Computed values

Crystal; System; Functional; Remark; Result
In3 cluster on Ru(0001); most stable structure located, not reacted with the substrate; r²SCAN+rVV10; "this method missed its lab check; the program warned about an electronic state"; "binding energy per atom against isolated adatoms (positive if bound) 0.11 eV; energy to detach one atom as an isolated adatom 0.26 eV; binding energy per atom against free atoms (positive if bound) 3.63 eV"
Ta6 cluster on W(110); most stable structure located, not reacted with the substrate; DFT (PBEsol); the same calculation in r2SCAN+rVV10 missed its lab check; "binding energy per atom against isolated adatoms (positive if bound) 0.68 eV; energy to detach one atom as an isolated adatom 1.12 eV; energy per atom relative to the bulk metal 0.31 eV; binding energy per atom against free atoms (positive if bound) 8.62 eV; energy to split into adsorbed clusters of 4 and 2 atoms 1.25 eV; energy to split into adsorbed clusters of 3 and 3 atoms 1.35 eV"
Ni_4/ML-MoS2 (ML = monolayer); most stable structure located, not reacted with the substrate; r²SCAN+rVV10; this method missed its lab check; "binding energy per atom against isolated adatoms (positive if bound) 0.10 eV; energy to detach one atom as an isolated adatom 0.13 eV; energy per atom relative to the bulk metal 1.48 eV; binding energy per atom against free atoms (positive if bound) 3.37 eV; energy to split into adsorbed clusters of 2 and 2 atoms 0.27 eV"
cluster of 2 Co atoms on the 2×1-reconstructed Si(100) surface with one F adsorbed on each dimer atom; lowest-energy configuration found, surface reaction allowed; HSE06+D3(BJ)//r²SCAN+rVV10; "the same calculation in r2SCAN+rVV10 missed its lab check; an atom lies within the surface; it reacts with the surface, and a lower structure may well be missing"; "binding energy per atom against isolated adatoms (positive if bound) 0.14 eV; binding energy per atom against free atoms (positive if bound) 2.45 eV"
a 5-atom Au cluster on bare wurtzite ZnO(10-10); lowest form found, unreacted with the surface; r²SCAN+rVV10; "this method missed its lab check; a larger cell may hold a lower, longer shape"; "binding energy per atom against isolated adatoms (positive if bound) 0.98 eV; energy to detach one atom as an isolated adatom 0.79 eV; energy per atom relative to the bulk metal 1.07 eV; binding energy per atom against free atoms (positive if bound) 2.75 eV; energy to split into adsorbed clusters of 3 and 2 atoms 0.85 eV"
a 5-atom W cluster on bare α-Al2O3(0001); lowest form found, unreacted with the surface; rev-vdW-DF2; the same calculation in r2SCAN+rVV10 missed its lab check; "binding energy per atom against isolated adatoms (positive if bound) 3.28 eV; energy to detach one atom as an isolated adatom 3.95 eV; energy per atom relative to the bulk metal 2.92 eV; binding energy per atom against free atoms (positive if bound) 5.81 eV; energy to split into adsorbed clusters of 3 and 2 atoms 4.96 eV"
a 6-atom Al cluster on bare ZrN(100); lowest form found, unreacted with the surface; r²SCAN+rVV10; this method missed its lab check; "binding energy per atom against isolated adatoms (positive if bound) 0.19 eV; energy to detach one atom as an isolated adatom 0.23 eV; energy per atom relative to the bulk metal -0.02 eV; binding energy per atom against free atoms (positive if bound) 3.75 eV; energy to split into adsorbed clusters of 4 and 2 atoms -0.19 eV; energy to split into adsorbed clusters of 3 and 3 atoms 0.08 eV"
adsorbed iridium cluster of 3 atoms on clean α-MoO3(010); most stable structure located, not reacted with the substrate; rev-vdW-DF2; the same calculation in r2SCAN+rVV10 missed its lab check; "binding energy per atom against isolated adatoms (positive if bound) 0.47 eV; energy per atom relative to the bulk metal 2.69 eV; binding energy per atom against free atoms (positive if bound) 5.02 eV"
a 6-atom Ru cluster on bare tetragonal W2N(001), of the β-Mo2N type; lowest form found, unreacted with the surface; DFT (PBEsol); "the same calculation in r2SCAN+rVV10 missed its lab check; a larger cell may hold a lower, longer shape; rests on an intact structure that is metastable against reacting with the surface; the surface is metastable, as it has a lower form; the flat form isn't level"; "binding energy per atom against isolated adatoms (positive if bound) 0.22 eV; energy to detach one atom as an isolated adatom -0.24 eV; energy per atom relative to the bulk metal 0.94 eV; binding energy per atom against free atoms (positive if bound) 6.83 eV; energy to split into adsorbed clusters of 4 and 2 atoms 0.76 eV; energy to split into adsorbed clusters of 3 and 3 atoms 0.68 eV"
a 5-atom Ru cluster on bare WC(0001), ending in W; lowest form found, unreacted with the surface; RPBE; the same calculation in r2SCAN+rVV10 missed its lab check; "binding energy per atom against isolated adatoms (positive if bound) 0.23 eV; energy per atom relative to the bulk metal 0.20 eV; binding energy per atom against free atoms (positive if bound) 5.77 eV; energy to split into adsorbed clusters of 3 and 2 atoms 0.59 eV"
a 2-atom Ru cluster on bare InP(110); lowest form found, including any reaction with the surface; r²SCAN+rVV10; "this method missed its lab check; an atom lies within the surface; may include a change of the surface itself; it reacts with the surface, and a lower structure may well be missing"; binding energy per atom against isolated adatoms (positive if bound) 0.97 eV
Al 3-mer on clean Ge(100) reconstructed p(2×2) with buckled dimers; most stable structure located, not reacted with the substrate; DFT (PBEsol); "the same calculation in r2SCAN+rVV10 missed its lab check; may include a change of the surface itself"; "binding energy per atom against isolated adatoms (positive if bound) 0.55 eV; energy to detach one atom as an isolated adatom 0.47 eV; energy per atom relative to the bulk metal 0.26 eV; binding energy per atom against free atoms (positive if bound) 3.55 eV"
a 2-atom Ta cluster on bare monoclinic HfO2(-111); lowest form found, unreacted with the surface; DFT (PBEsol); "the same calculation in r2SCAN+rVV10 missed its lab check; rests on an intact structure that is metastable against reacting with the surface; a cluster reacted with the surface in this method; the heaped form may be barely stable, or a saddle"; "binding energy per atom against isolated adatoms (positive if bound) 1.35 eV; energy to detach one atom as an isolated adatom 2.70 eV; energy per atom relative to the bulk metal 3.60 eV; binding energy per atom against free atoms (positive if bound) 5.33 eV"
a 4-atom W cluster on Ti(0001); lowest form found, unreacted with the surface; RPBE; "the same calculation in r2SCAN+rVV10 missed its lab check; the slab's magnetism may be an artefact"; "binding energy per atom against isolated adatoms (positive if bound) 0.90 eV; energy per atom relative to the bulk metal 1.35 eV; binding energy per atom against free atoms (positive if bound) 6.30 eV; energy to split into adsorbed clusters of 2 and 2 atoms 1.80 eV"
supported Mo5 cluster on SiO2(101) in the α-cristobalite phase, terminated with 4.9 Si-H groups/nm²; most stable structure located, not reacted with the substrate; DFT (PBEsol); "the same calculation in r2SCAN+rVV10 missed its lab check; rests on an intact structure that is metastable against reacting with the surface"; "binding energy per atom against isolated adatoms (positive if bound) 3.78 eV; energy to detach one atom as an isolated adatom 5.33 eV; energy per atom relative to the bulk metal 3.22 eV; binding energy per atom against free atoms (positive if bound) 3.90 eV"
a 6-atom Au cluster on bare MgO(100); lowest form found, unreacted with the surface; HSE06+D3(BJ)//r²SCAN+rVV10; "the same calculation in r2SCAN+rVV10 missed its lab check; a larger cell may hold a lower, longer shape; the flat form isn't level"; "binding energy per atom against isolated adatoms (positive if bound) 1.23 eV; binding energy per atom against free atoms (positive if bound) 2.38 eV; energy to split into adsorbed clusters of 4 and 2 atoms 1.28 eV"
4-atom ruthenium nucleus on the clean RuAl(110) surface; most stable structure located, not reacted with the substrate; RPBE; the same calculation in r2SCAN+rVV10 missed its lab check; "binding energy per atom against isolated adatoms (positive if bound) 0.47 eV; energy to detach one atom as an isolated adatom 1.03 eV; energy per atom relative to the bulk metal 0.95 eV; binding energy per atom against free atoms (positive if bound) 5.02 eV; energy to split into adsorbed clusters of 2 and 2 atoms 0.99 eV"
Mg_3/ML-WSe2 (ML = monolayer); most stable structure located, not reacted with the substrate; rev-vdW-DF2; the same calculation in r2SCAN+rVV10 missed its lab check; "binding energy per atom against isolated adatoms (positive if bound) 0.23 eV; energy to detach one atom as an isolated adatom 0.46 eV; energy per atom relative to the bulk metal 0.88 eV; binding energy per atom against free atoms (positive if bound) 0.49 eV"
cluster of 5 Sb atoms on the clean β-Mo2N(001) surface; most stable structure located, not reacted with the substrate; DFT (PBEsol); "the same calculation in r2SCAN+rVV10 missed its lab check; a much lower form may have been missed"; "binding energy per atom against isolated adatoms (positive if bound) -0.75 eV; energy to detach one atom as an isolated adatom -1.62 eV; binding energy per atom against free atoms (positive if bound) 4.18 eV; energy to split into adsorbed clusters of 3 and 2 atoms -0.20 eV"
Ni5 cluster on Cu(111); most stable structure located, not reacted with the substrate; RPBE; the same calculation in r2SCAN+rVV10 missed its lab check; "binding energy per atom against isolated adatoms (positive if bound) 0.63 eV; energy to detach one atom as an isolated adatom 0.93 eV; energy per atom relative to the bulk metal 0.92 eV; binding energy per atom against free atoms (positive if bound) 3.21 eV; energy to split into adsorbed clusters of 3 and 2 atoms 1.14 eV"
6-atom Cu cluster on β-Si3N4(0001) with 6.0 Si-H and 6.0 NH per nm²; most stable structure located, not reacted with the substrate; HSE06+D3(BJ)//r²SCAN+rVV10; "the same calculation in r2SCAN+rVV10 missed its lab check; rests on an intact structure that is metastable against reacting with the surface"; "binding energy per atom against isolated adatoms (positive if bound) 1.43 eV; binding energy per atom against free atoms (positive if bound) 2.03 eV; energy to split into adsorbed clusters of 4 and 2 atoms 1.61 eV"
2-atom indium nucleus on clean TiN(111) (Ti-terminated); most stable structure located, not reacted with the substrate; DFT (PBEsol); "the same calculation in r2SCAN+rVV10 missed its lab check; the slab's magnetism may be an artefact"; "binding energy per atom against isolated adatoms (positive if bound) 0.15 eV; energy to detach one atom as an isolated adatom 0.30 eV; binding energy per atom against free atoms (positive if bound) 3.42 eV"
6-atom iridium nucleus on the clean GaN(10-10) surface; most stable structure located, not reacted with the substrate; DFT (PBEsol); "the same calculation in r2SCAN+rVV10 missed its lab check; a larger cell may hold a lower, longer shape; rests on an intact structure that is metastable against reacting with the surface; a cluster reacted with the surface in this method; the flat form isn't level"; "binding energy per atom against isolated adatoms (positive if bound) 2.11 eV; energy to detach one atom as an isolated adatom 3.34 eV; energy per atom relative to the bulk metal 2.06 eV; binding energy per atom against free atoms (positive if bound) 6.31 eV; energy to split into adsorbed clusters of 4 and 2 atoms 3.58 eV; energy to split into adsorbed clusters of 3 and 3 atoms 3.03 eV"
3-atom Ru cluster on bare CoSi2(111), ending in a Si-Co-Si trilayer; most stable structure located, not reacted with the substrate; RPBE; "the same calculation in r2SCAN+rVV10 missed its lab check; rests on an intact structure that is metastable against reacting with the surface; the flat form isn't level"; "binding energy per atom against isolated adatoms (positive if bound) -0.43 eV; energy per atom relative to the bulk metal 0.25 eV; binding energy per atom against free atoms (positive if bound) 5.73 eV"